GGA-PBEsol gives TiFe2Al in P4/mmm an orbital magnetic moment μ_L of the most magnetic species of 0.024 μB.
GGA-PBEsol gives FeCo2Ni in I-4m2 (+1.6% biaxial strain in the (001) plane, other dimensions held) an orbital magnetic moment μ_L of the most magnetic species of 0.052 μB, a strain energy of 7.784 meV per atom and an avg. in-plane stress (+ = tension) of 7.317 GPa.
GGA-PBEsol predicts that NbCoNiAl in F-43m (biaxially strained by -0.5% in the (001) plane) has an orbital magnetic moment μ_L of the most magnetic species of 0.023 μB, a strain energy of 0.270 meV per atom and an avg. in-plane stress (+ = tension) of -0.580 GPa.
rVV10 predicts that MnCoZn2 in P4/mmm has an orbital magnetic moment μ_L of the most magnetic species of 0.018 μB.